Compound  Space group  Theory  Energy of formation [eV/atom]
Ag2HgSiTe4  No. 121  SevenNet-l3i5 (machine-learned potential)  -0.1